Calculated properties

DFT-r2SCAN gives Si at the coincidence interface of Mo(110) with bcc Ta(110) (one solute atom per 0.63 nm², matched at 9:8 surface cells, rotated by 19.5°, Ta strained by 1.1% and 1.1%) (remark: this method missed its lab check; an idealized interface, with no sites tried inside the Ta; an atom of the conductor has entered the other material) a Rice-Wang change in the work of separation per solute atom (negative if embrittling) (solute on the Mo fracture surface) of -0.57 eV and a change in the work of separation per area (solute on the Mo fracture surface) of -0.14 J/m².

RPBE+D4 predicts that W at the Ru(0001)/bilayer graphene coincidence interface (solute coverage of one atom per 0.82 nm², surface unit cells matched 13:16, relative rotation 13.9°, -1% and -1% strain on graphene) (remark: the same calculation in r2SCAN missed its lab check; an idealized interface, with no sites tried inside the graphene) has a Rice-Wang change in the work of separation per solute atom (negative if embrittling) (solute on the Ru fracture surface) of 0.12 eV.

DFT-r2SCAN gives Pd at the coincidence interface of Cu(111) with Si-terminated 3C-SiC(111) (one solute atom per 0.72 nm², matched at 13:9 surface cells, rotated by 13.9°, SiC strained by -1.4% and -1.4%) (remark: this method missed its lab check; an idealized interface, with no sites tried inside the SiC; the conductor would break within itself first) a Rice-Wang change in the work of separation per solute atom (negative if embrittling) (solute on the Cu fracture surface) of 0.08 eV and a change in the work of separation per area (solute on the Cu fracture surface) of 0.02 J/m².

DFT-PBEsol gives carbon at the coincidence-lattice interface between the (111) face of Ir and the (001) face of TiN (1 solute per 1.02 nm², 16:11 surface unit cell match, twist angle 4.3°, TiN strain 3.6% and 0.3%) (remark: the same calculation in r2SCAN missed its lab check; an idealized interface, with no sites tried inside the TiN) a Rice-Wang change in the work of separation per solute atom (negative if embrittling) (solute on the Ir fracture surface) of 0.26 eV.

DFT-PBEsol gives nickel atom in place of aluminum at the Σ5 [001](210) symmetric tilt grain boundary in L12 Al3Sc (area per solute atom of 1.12 nm²) (remark: not checked against measurements) a Rice-Wang change in the work of separation per solute atom (negative if embrittling) (solute left where the cleavage finds it) of 1.23 eV.

DFT-r2SCAN gives Cl substituting for Co at the coincidence interface of Si-terminated CoSi2(111) with Si-terminated 3C-SiC(111) (1 solute per 1.10 nm², 9:13 surface unit cell match, twist angle 13.9°, SiC strain 1.5% and 1.5%) (remark: this method missed its lab check; an idealized interface, with no sites tried inside the SiC; a lower, rearranged form isn't counted) a Rice-Wang change in the work of separation per solute atom (negative if embrittling) (solute on the CoSi2 fracture surface) of -3.22 eV and a change in the work of separation per area (solute on the CoSi2 fracture surface) of -0.47 J/m².

DFT-r2SCAN predicts that the Σ5 (310)[001] symmetric tilt coincidence-site-lattice boundary in CsCl-type RhAl with Ta occupying the Rh site (area per solute atom of 0.84 nm²) (remark: not checked against measurements) has a Rice-Wang change in the work of separation per solute atom (negative if embrittling) (solute left where the cleavage finds it) of 0.81 eV, a change in the work of separation per area (solute left where the cleavage finds it) of 0.15 J/m² and a free-surface segregation energy from a substitutional site in bulk RhAl (negative if bound) (solute left where the cleavage finds it) of -1.18 eV.

DFT-r2SCAN gives an interstitial N atom at the coincidence interface formed by the RuAl(110) and Ti(0001) surfaces (interfacial solute density of one atom per 1.26 nm², 10:18 surface cells in coincidence at 5.3°, titanium layer strained by -2.2% and -4.2%) (remark: this method missed its lab check; an idealized interface, with no sites tried inside the Ti; the conductor would break within itself first) a Rice-Wang change in the work of separation per solute atom (negative if embrittling) (solute on the Ti fracture surface) of -0.87 eV and a change in the work of separation per area (solute on the Ti fracture surface) of -0.11 J/m².

DFT-PBEsol predicts that interstitial B at the metastable form of the Σ5 (310)[001] symmetric tilt grain boundary in θ-CuAl2 (area per solute atom of 0.91 nm²) (remark: not checked against measurements) has a Rice-Wang change in the work of separation per solute atom (negative if embrittling) (solute at its most stable site on either fracture surface) of 0.14 eV.

DFT-PBEsol gives the hcp Ru Σ13 (31-40)[0001] symmetric tilt grain boundary containing Si (area per solute atom of 0.83 nm²) (remark: only its sign in r2SCAN was checked against measurements) a Rice-Wang change in the work of separation per solute atom (negative if embrittling) (solute left where the cleavage finds it) of -0.19 eV.

DFT-r2SCAN gives Cl substituting for Co at the coincidence interface of B20 CoSi(001) with Ta-terminated WC-type TaN(0001) (1 solute per 1.54 nm², 8:21 surface unit cell match, twist angle 0°, TaN strain -0.5% and -1.5%) (remark: this method missed its lab check; an idealized interface, with no sites tried inside the TaN; the host has moments that may be an artifact; the interface was relaxed in a higher electronic state; the conductor would break within itself first) a Rice-Wang change in the work of separation per solute atom (negative if embrittling) (solute on the CoSi fracture surface) of -4.66 eV and a change in the work of separation per area (solute on the CoSi fracture surface) of -0.49 J/m².

DFT-r2SCAN predicts that Sb_Si at the (211) twin boundary in C11b MoSi2 (area per solute atom of 0.85 nm²) (remark: not checked against measurements) has a Rice-Wang change in the work of separation per solute atom (negative if embrittling) (solute left where the cleavage finds it) of -1.18 eV, a change in the work of separation per area (solute left where the cleavage finds it) of -0.22 J/m² and a free-surface segregation energy from a substitutional site in bulk MoSi2 (negative if bound) (solute left where the cleavage finds it) of -2.23 eV.

DFT-PBEsol predicts that B at the coincidence boundary between Mo (110) and hexagonal wurtzite AlN (000-1) terminated by N (1 solute per 0.84 nm², 6:5 surface unit cell match, twist angle 19.5°, AlN strain 1.4% and -0.6%) (remark: the same calculation in r2SCAN missed its lab check; an idealized interface, with no sites tried inside the AlN) has a Rice-Wang change in the work of separation per solute atom (negative if embrittling) (solute on the Mo fracture surface) of 0.05 eV.

RPBE gives H segregant at the N-terminated Rh(111)/TiN(111) coincidence interface (1 solute per 1.00 nm², 16:13 surface unit cell match, twist angle 13.9°, TiN strain -0.4% and -0.4%) (remark: the same calculation in r2SCAN missed its lab check; an idealized interface, with no sites tried inside the TiN) a Rice-Wang change in the work of separation per solute atom (negative if embrittling) (solute on the Rh fracture surface) of -0.74 eV.

RPBE gives Mo impurity at the Σ5 (210)[001] symmetric tilt grain boundary in face-centered cubic Cu (area per solute atom of 0.86 nm²) (remark: only its sign in r2SCAN was checked against measurements) a Rice-Wang change in the work of separation per solute atom (negative if embrittling) (solute at its most stable site on either fracture surface) of -0.18 eV.

DFT-PBEsol predicts that Cl at the Σ5 symmetric tilt grain boundary with [001] tilt axis and (210) GB plane in bcc Mo (area per solute atom of 0.89 nm²) (remark: only its sign in r2SCAN was checked against measurements) has a Rice-Wang change in the work of separation per solute atom (negative if embrittling) (solute at its most stable site on either fracture surface) of -3.81 eV.

DFT-r2SCAN predicts that interstitial N at the coincidence interface of RuAl(110) with N-terminated TiN(111) (one solute atom per 1.64 nm², matched at 13:21 surface cells, rotated by 11.3°, TiN strained by 1.7% and -1.2%) (remark: this method missed its lab check; an idealized interface, with no sites tried inside the TiN; the host has moments that may be an artifact) has a Rice-Wang change in the work of separation per solute atom (negative if embrittling) (solute on the TiN fracture surface) of 0.37 eV and a change in the work of separation per area (solute on the TiN fracture surface) of 0.04 J/m².

RPBE predicts that S substituting for Al at the Σ3 (111)[1-10] symmetric tilt grain boundary in CsCl-type RuAl (one solute atom per 0.62 nm²) (remark: not checked against measurements; the fracture surfaces are metastable) has a Rice-Wang change in the work of separation per solute atom (negative if embrittling) (solute at its most stable site on either fracture surface) of -2.00 eV.

DFT-r2SCAN predicts that N at the coincidence interface of Ir(111) with cubic (3C) SiC(111) terminated by Si (1 solute per 0.77 nm², 4:3 surface unit cell match, twist angle 30°, SiC strain 1.9% and 1.9%) (remark: this method missed its lab check; an idealized interface, with no sites tried inside the SiC; the conductor would break within itself first) has a Rice-Wang change in the work of separation per solute atom (negative if embrittling) (solute on the Ir fracture surface) of -1.37 eV and a change in the work of separation per area (solute on the Ir fracture surface) of -0.29 J/m².

DFT-r2SCAN predicts that interstitial carbon at the Σ = 11 (113)[1-10] symmetrical tilt grain boundary in fluorite-type NiSi2 (area per solute atom of 0.72 nm²) (remark: not checked against measurements) has a Rice-Wang change in the work of separation per solute atom (negative if embrittling) (solute left where the cleavage finds it) of 0.05 eV, a change in the work of separation per area (solute left where the cleavage finds it) of 0.01 J/m² and a free-surface segregation energy from an interstitial site in bulk NiSi2 (negative if bound) (solute left where the cleavage finds it) of -2.11 eV.

RPBE predicts that nitrogen at the coincidence-lattice interface of iridium (111) with the (0001) face of β-phase Si3N4 (1 solute per 1.60 nm², 25:3 surface unit cell match, twist angle 30°, Si3N4 strain 3.2% and 3.2%) (remark: the same calculation in r2SCAN missed its lab check; an idealized interface, with no sites tried inside the Si3N4; includes a transfer of charge that parted faces wouldn't have) has a Rice-Wang change in the work of separation per solute atom (negative if embrittling) (solute on the Si3N4 fracture surface) of 0.59 eV.

RPBE predicts that Cl substituting for Al at the coincidence interface of Al-terminated θ-CuAl2(001) with TiN(001) (1 solute per 0.72 nm², 1:4 surface unit cell match, twist angle 0°, TiN strain 0.3% and 0.3%) (remark: the same calculation in r2SCAN missed its lab check; an idealized interface, with no sites tried inside the TiN) has a Rice-Wang change in the work of separation per solute atom (negative if embrittling) (solute on the CuAl2 fracture surface) of -2.38 eV.

DFT-PBEsol gives Si substituting for Al at the coincidence interface of Al3Sc(111) with N-terminated TiN(111) (one solute atom per 0.87 nm², matched at 1:4 surface cells, rotated by 0°, TiN strained by -3.4% and -3.4%) (remark: the same calculation in r2SCAN missed its lab check; an idealized interface, with no sites tried inside the TiN; the conductor would break within itself first) a Rice-Wang change in the work of separation per solute atom (negative if embrittling) (solute on the Al3Sc fracture surface) of -0.34 eV.

RPBE predicts that interstitial B at the coincidence interface of NiAl(110) with bcc Ta(110) (interfacial solute density of one atom per 0.70 nm², 2:3 surface cells in coincidence at 0°, tantalum layer strained by 0.1% and 0.1%) (remark: the same calculation in r2SCAN missed its lab check; an idealized interface, with no sites tried inside the Ta; the conductor would break within itself first) has a Rice-Wang change in the work of separation per solute atom (negative if embrittling) (solute on the Ta fracture surface) of 0.78 eV.